Calculated properties

GaAlCo2Ir2FeHf (P-4m2, #115), m/n superlattice, m = 1, n = 1 by MACE-MPA-0 (machine-learned potential) => elastic modulus C44 110.8 GPa, maximum zone-centre phonon frequency ω_max of the modelled cell 310.1 cm^-1, VRH Poisson's ratio 0.351, polycrystalline longitudinal sound velocity 4.945 km/s, polycrystalline shear wave velocity 2.367 km/s, Debye temperature from elastic wave velocities 329.1 K
MnTa4P (P4/mcc, #124) by MACE-MPA-0 (machine-learned potential) => elastic modulus C44 89.41 GPa, maximum zone-centre phonon frequency ω_max of the modelled cell 269.8 cm^-1, VRH Poisson's ratio 0.349, polycrystalline longitudinal sound velocity 5.342 km/s, polycrystalline shear wave velocity 2.572 km/s, Debye temperature from elastic wave velocities 342.6 K